cobalt difluoride [P42/mnm, tetragonal] ((001) in-plane biaxial strain of -3.6%) was studied in PBE+U, where its net spin moment equals 0.0 μB per atom.
ScInN2 [P-3m1, trigonal] was studied in PET-MAD-S 1.6 (machine-learned potential), where its lowest optical phonon frequency at Γ (imaginary shown as negative) equals 79.05 cm-1.